Calculated properties

PBEsol+DMFT predicts that Cr1 Pd2 Rh1 (#123) has a max. long-lived d moment (PM state) of 3.854 Bohr magnetons and a largest instantaneous d-electron local moment of 4.035 Bohr magnetons.
r²SCAN predicts that Li3SbSe4 (I4/mmm) has an average DOS within approximately ±0.2 eV of the Fermi level of 0.635 states/eV per atom.
r²SCAN predicts that Ca1 Co2 Mg1 Si2 (#164) (under 3 GPa) has a (V − V<sub>0</sub>)/V<sub>0</sub> of -3.137 %.
PBEsol gives InGeTe2 (Fd-3m) an atomic volume of 27.3 Å3/atom.
r²SCAN gives Cd4MgS5 (I-4m2) a Θ<sub>D</sub> (elastic) of 235.8 K.
HSE06 predicts that P4 S1 Y5 (#71) has an average DOS within approximately ±0.2 eV of the Fermi level of 0.157 states/eV per atom.
SevenNet-0 (machine-learned potential) predicts that Nb6Cr5Ni (Immm) has a heat of formation of 0.00 eV atom⁻¹.
vdW-DF3-opt1 predicts that germanium(IV) selenide (#194) has an atomic volume of 21.6 Å3/atom.